DFT results

Formula & System & Method & Remark & Mean energy of the Ce f level in the conduction band (above the valence band edge) [eV] & Bottom of the Ce f level in the conduction band (above the valence band edge) [eV] & Top of the Ce f level in the conduction band (above the valence band edge) [eV] & Filling of the Ce f level in the conduction band [%] & Share on Ce of the Ce f level in the conduction band [%] \\
\hline
P42/mnm SnO2 with [Ce_Sn] = 1.7×10²¹ cm⁻³ (6.25% of Sn sites) & periodic array of neutral dopants, at the undoped r2SCAN lattice, no spin-orbit coupling & LAK on r²SCAN geometries & not checked against measurements & 3.09 & 2.82 & 3.7 & 0.0 & 92 \\